Calculated properties

formula & space group & functional & result \\
\hline
F6 Si1 Zn1 & R-3, no. 148 & DFT (r2SCAN) & D_calc 3.90 g/cm3; ΔE vs. competing phases -31 meV per atom; cohesive energy 4.54 eV atom⁻¹ \\
La1 N1 O5 Ta2 & P21, no. 4 & DFT (r2SCAN) & D_calc 8.37 g/cm3; ΔE vs. competing phases 26 meV per atom; cohesive energy 7.36 eV atom⁻¹ \\
Mg30 Ni1 O32 Sr1 & P4/mmm, no. 123 & r²SCAN+U & D_calc 3.76 g/cm3; ΔE vs. competing phases 43 meV per atom \\
Hf3Ti2GeO12 & I41/a & DFT (r2SCAN) & D_calc 7.90 g/cm3; ΔE vs. competing phases 8 meV per atom \\
WRuOs6 & P-6m2 & DFT (r2SCAN) & D_calc 20.89 g/cm3; ΔE vs. competing phases 2 meV per atom; cohesive energy 7.91 eV atom⁻¹; D(E_F) 0.67 per eV per atom \\
ordered K0.5Na0.5NiO2 & C2/m, no. 12 & r²SCAN+U & D_calc 4.69 g/cm3; ΔE vs. competing phases 32 meV per atom \\
Ga6 Mg4 Pt7 & Im-3m, no. 229 & DFT (r2SCAN) & D_calc 11.38 g/cm3; ΔE vs. competing phases 3 meV per atom; cohesive energy 4.51 eV atom⁻¹; D(E_F) 0.34 per eV per atom \\
Co1 Na1 O2 & Pna21, no. 33 & r²SCAN+U & D_calc 3.76 g/cm3; ΔE vs. competing phases 128 meV per atom \\